DFT results

According to PET-MAD, in a cluster expansion on structures that the potential relaxed and DFT didn't, Pd$_5$Au$_4$Sn [#65] (pair: Au Pd) (remark: or higher) has a temperature of full disorder by a learned potential's cluster expansion of 4000 K.
At the PET-MAD, in a cluster expansion on structures that the potential relaxed and DFT didn't level, Zr6AuSn2 [P-62m] (pair: Au Sn) (remark: or higher) shows a temperature of full disorder by a learned potential's cluster expansion of 4000 K.